DFT results

* triclinic C17H16N2S3 in P-1: r²SCAN+rVV10 mean electron effective mass 3.50 m_e
* Ba4P2O in Cmce: r²SCAN+rVV10 mean electron effective mass 0.46 m_e
* pyrochlore yttrium pyrogermanate: r2SCAN mean electron effective mass 0.35 m_e
* orthorhombic Zn2NI in Pnma: r2SCAN mean electron effective mass 0.21 m_e
* trigonal MgGeSe2 in P-3m1: r2SCAN mean electron effective mass 0.19 m_e
* orthorhombic K3Na2SnBi3 in Ibca: r²SCAN+rVV10 mean electron effective mass 0.10 m_e
* triclinic C16H16N2O5Zn in P-1: r²SCAN+rVV10 mean electron effective mass 34.00 m_e
* orthorhombic TiBr2F in Immm: r²SCAN+U+rVV10 mean electron effective mass 2.80 m_e
* triclinic MgV2(PO4)2(OH)2 in P-1: r²SCAN+U mean electron effective mass 37.00 m_e
* NaLiFe(PO4)F in Pnma: r²SCAN+U mean electron effective mass 15.00 m_e
* orthorhombic Ca3BiP in Pmmn: r²SCAN+rVV10 mean electron effective mass 0.49 m_e
* kesterite Ag2ZnSiSe4: r2SCAN mean electron effective mass 0.15 m_e